Computed values

At the r²SCAN+rVV10 with HSE06 band edges level, substitutional La on the Ge site (La_Ge) in rhombohedral GeTe (remark: further charges may be stable) shows a transition level above valence band (+1/0) of 0.72 eV and a transition level below conduction band (+1/0) of 0.00 eV.

According to r²SCAN, the (110) surface of Fe₅Ir intermetallic (space group Cmmm) (outermost layer half a plane of Fe, subsurface Fe, Fe and Ir) has an outer atoms move out from slab middle (Fe) of -0.31 Å.

According to HSE, a Ba–Ba defect pair (Ba_Hf–Ba_Hf) in m-HfO₂ has a binding energy (positive if they attract) (Fermi level at mid-gap) of 0.31 eV and a binding energy (positive if they attract) (Fermi level at the conduction band's bottom) of 0.31 eV.

According to r²SCAN, the (010) surface of marcasite-type RuTe₂ (outermost layer Te, subsurface Ru) has a work function of 4.7 eV.

According to HSE, substitutional Cl on the O site (Cl_O) in FrSc(SeO₄)₂ (space group P3̄) (Wyckoff 2d, x = 1/3, y = 2/3, z = 0.13) (remark: further charges may be stable) has a transition level above valence band (+1/-1) of 2.82 eV and a transition level below conduction band (+1/-1) of 3.39 eV.

According to r²SCAN+rVV10, the (101̄16) surface of ordered CdTe₀.₇₅Se₀.₂₅ (space group R3m) (outermost layer Cd₄Te₃Se, subsurface Cd₄Te₃Se, from the bulk band edges) has an ionization potential of 5.5 eV.

At the HSE level, N on O's site next to Y on La's site in hexagonal La2O3 (space group P-3m1) (remark: the host may rearrange around N_O–Y_La(+4); N_O(+4) may not be converged) shows a binding energy (positive if they attract) (N_O(+4) + Y_La(0) → N_O–Y_La(+4)) of 0.47 eV.

According to RPA+ on HSE06's orbitals, Schottky disorder (per vacancy pair) in rock-salt NaH has a formation energy (far apart and fully charged) of 1.96 eV.